Simulation summary

- MgF₂ (bulk) (P42/mnm), etch reaction MgF2(s) + 2 CF3COOH(g) → Mg(CF3COO)2(g) + 2 HF(g): RPBE//r²SCAN+rVV10 (remark: only r2SCAN+rVV10 has a lab check's verdict) overall reaction energy per atom removed 2.36 eV
- GaF₃ (bulk) (R-3c), etch reaction GaF3(s) + 3 Htfac(g) → Ga(tfac)3(g) + 3 HF(g) (tfac = trifluoroacetylacetonate): r²SCAN+rVV10 overall reaction energy per atom removed 1.51 eV
- bulk CuCl (F-43m), etch reaction CuCl(s) + CH3OH(g) → Cu(OCH3)(g) + HCl(g): r²SCAN+rVV10 overall reaction energy per atom removed 3.95 eV
- (0001)-oriented LaF₃ surface, reaction La* + 3 F* + 3 NH3(g) → La vacancy + La(NH2)3(g) + 3 HF(g) at a top La atom (originally bonded to 9 F), 1.33 nm² slab cell: r²SCAN+rVV10 (remark: this method missed its lab check on which materials etch) overall reaction energy per atom removed 11.08 eV
- FeCl₂ (bulk) (C2/m), etch reaction FeCl2(s) + CH4(g) → FeCl(CH3)(g) + HCl(g): HSE06-D3(BJ)//r²SCAN+rVV10 (remark: only r2SCAN+rVV10 has a lab check's verdict) overall reaction energy per atom removed 4.19 eV
- HfF4(100) with one added HfF4 unit, reaction Hf* + 4 F* + 2 CO(g) → HfF4(CO)2(g) at the added Hf atom (originally bonded to 6 F), 1.52 nm² cell: r²SCAN+rVV10 (remark: not checked against measurements) overall reaction energy per atom removed 1.46 eV
- fluorinated m-ZrO₂(-111) with 18.0 F/nm², reaction Zr* + 4 F* + pyridine(g) → Zr vacancy + ZrF4(py)(g) (py = pyridine) at a top Zr atom (originally bonded to 6 F; already out on the surface, 6.4 Å from its lattice site), reconstructed surface, 1.33 nm² cell: HSE06-D3(BJ)//r²SCAN+rVV10 (remark: not checked against measurements; the surface has many rebuilt forms, and lower ones may exist; the surface is metastable, as it has a lower form) overall reaction energy per atom removed 1.39 eV
- ZnF₂ (bulk) (P42/mnm), etch reaction ZnF2(s) + 2 PMe3(g) → ZnF2(PMe3)2(g): rev-vdW-DF2//r²SCAN+rVV10 (remark: only r2SCAN+rVV10 has a lab check's verdict) overall reaction energy per atom removed 0.42 eV
- six-coordinated surface site of ScF₃(100), reaction Sc* + 3 F* + 3 HCOOH(g) → Sc vacancy + Sc(HCOO)3(g) + 3 HF(g) at a top Sc atom (originally bonded to 6 F), 1.62 nm² slab cell: ωB97M-V//r²SCAN+rVV10 (remark: r2SCAN+rVV10 missed its lab check on which materials etch; includes a rearrangement of the surface; the vacancy's form may be peculiar to r2SCAN+rVV10) overall reaction energy per atom removed 4.17 eV
- (100)-oriented LiF surface, reaction Li* + F* + NH3(g) → Li vacancy + Li(NH2)(g) + HF(g) at a top Li atom (originally bonded to 5 F), 1.18 nm² slab cell: rev-vdW-DF2//r²SCAN+rVV10 (remark: r2SCAN+rVV10 missed its lab check on which materials etch) overall reaction energy per atom removed 5.42 eV
- (111)-oriented SrF₂ surface, reaction Sr* + 2 F* + 2 PEt3(g) → Sr vacancy + SrF2(PEt3)2(g) at a top Sr atom (originally bonded to 7 F), 1.29 nm² slab cell: r²SCAN+rVV10 (remark: not checked against measurements) overall reaction energy per atom removed 5.20 eV
- (10-10)-oriented LaCl₃ surface, reaction La* + 3 Cl* + Htfac(g) → La vacancy + LaCl2(tfac)(g) + HCl(g) (tfac = trifluoroacetylacetonate) at a top La atom (originally bonded to 8 Cl), 1.96 nm² slab cell: ωB97M-V//r²SCAN+rVV10 (remark: r2SCAN+rVV10 missed its lab check on which materials etch) overall reaction energy per atom removed 4.76 eV
- α-AlF₃(01-12), six-coordinated site, reaction Al* + 3 F* + 3 HNMe2(g) → Al vacancy + Al(NMe2)3(g) + 3 HF(g) at a top Al atom (originally bonded to 6 F), 1.92 nm² slab cell: HSE06-D3(BJ)//r²SCAN+rVV10 (remark: r2SCAN+rVV10 missed its lab check on which materials etch) overall reaction energy per atom removed 8.28 eV
- MgCl₂ (bulk) (R-3m), etch reaction MgCl2(s) + 2 CNCH3(g) → MgCl2(CNCH3)2(g): ωB97M-V//r²SCAN+rVV10 (remark: only r2SCAN+rVV10 has a lab check's verdict) overall reaction energy per atom removed 0.90 eV
- (010)-oriented YF₃ surface, reaction Y* + 3 F* + 2 CH3OH(g) → Y vacancy + YF(OCH3)2(g) + 2 HF(g) at a top Y atom (originally bonded to 8 F), 1.66 nm² slab cell: ωB97M-V//r²SCAN+rVV10 (remark: r2SCAN+rVV10 missed its lab check on which materials etch) overall reaction energy per atom removed 7.78 eV
- bulk Ga2O3 (C2/m), etch reaction 1/2 Ga2O3(s) + 3 HCl(g) + N2H4(g) → GaCl3(N2H4)(g) + 1.5 H2O(g): RPBE//r²SCAN+rVV10 (remark: only r2SCAN+rVV10 has a lab check's verdict) overall reaction energy per atom removed -2.07 eV